{"compound": "tetragonal P42/nmc Hf₀.₅Zr₀.₅O₂ with Ti substituting 6.25% of the cations", "system": "-2% biaxial strain relative to the polar phase's (111) plane, lowest-energy orientation for this phase, one Hf₁₅Zr₁₅Ti₂O₆₄ SQS cell", "method": "HSE06 on r2SCAN+rVV10 geometries", "remark": "not checked against measurements; the tetragonal cell is distorted, and is tetragonal only on average", "top of the occupied states relative to that of the polar orthorhombic Pca2_1 film, anion-aligned [eV]": -0.09, "CBM relative to the polar Pca21 film's CBM, anion-aligned [eV]": 0.17}